Formula & Space group & Functional & Result \\
\hline
La2CuGeN & P21/m & r2SCAN & quadrupole coupling size (Ge) 22.4 MHz; highest NQR line (Ge) 3.51 MHz; field gradient Vzz (N) 0.58 ×10²¹ V/m²; field gradient's asymmetry (N) 0.43; quadrupole coupling size (N) 0.286 MHz; highest NQR line (N) 0.245 MHz \\
Mn2Co4GaAl & P4/mmm & r2SCAN & quadrupole coupling size (Ga) 0.736 MHz; highest NQR line (Ga) 0.368 MHz; field gradient Vzz (Al) -0.05 ×10²¹ V/m²; field gradient's asymmetry (Al) 0.00; quadrupole coupling size (Al) 0.173 MHz; highest NQR line (Al) 0.052 MHz \\
HfN4TaTi2 & P2/m, no. 10 & r2SCAN & quadrupole coupling size (Ta) 126 MHz; highest NQR line (Ta) 25.0 MHz \\
Ca2Ga4InIr3 & P-4m2, no. 115 & r2SCAN & quadrupole coupling size (In) 126 MHz; highest NQR line (In) 21.1 MHz \\
lithium potassium sulfate & P31c, no. 159 & r2SCAN & quadrupole coupling size (Li) 0.051 MHz; highest NQR line (Li) 0.025 MHz; field gradient Vzz (S) 0.34 ×10²¹ V/m²; field gradient's asymmetry (S) 0.00; quadrupole coupling size (S) 0.563 MHz; highest NQR line (S) 0.282 MHz \\
As2Ba2Sb & P4/mbm, no. 127 & r2SCAN+rVV10 & quadrupole coupling size (Sb) 623 MHz; highest NQR line (Sb) 187 MHz; field gradient Vzz (As) -28.2 ×10²¹ V/m²; field gradient's asymmetry (As) 0.29; quadrupole coupling size (As) 212 MHz; highest NQR line (As) 108 MHz \\
As2ErNi4 & P4_2/mnm, no. 136 & r2SCAN & quadrupole coupling size (As) 48.6 MHz; highest NQR line (As) 26.2 MHz \\
BaCu(PO4)Cl & P212121 & r2SCAN+U & quadrupole coupling size (Cu) 94.6 MHz; highest NQR line (Cu) 47.4 MHz; field gradient Vzz (P) -1.16 ×10²¹ V/m²; field gradient's asymmetry (P) 0.51; field gradient Vzz (Cl) -4.58 ×10²¹ V/m²; field gradient's asymmetry (Cl) 0.91 \\
K2Ni2S4Zr & P-1, no. 2 & r2SCAN & quadrupole coupling size (Ni) 25.5 MHz; highest NQR line (Ni) 12.8 MHz; field gradient Vzz (Zr) -2.33 ×10²¹ V/m²; field gradient's asymmetry (Zr) 0.73; quadrupole coupling size (Zr) 9.91 MHz; highest NQR line (Zr) 2.74 MHz \\
CaAlAtO6 & P-31c & r2SCAN & quadrupole coupling size (O) 8.53 MHz; highest NQR line (O) 2.51 MHz \\
BaPdAl4 & Cmcm & r2SCAN & quadrupole coupling size (Pd) 28.7 MHz; highest NQR line (Pd) 8.60 MHz \\
CuMnRh14 & P4/mmm, no. 123 & r2SCAN & quadrupole coupling size (Cu) 5.76 MHz; highest NQR line (Cu) 2.88 MHz \\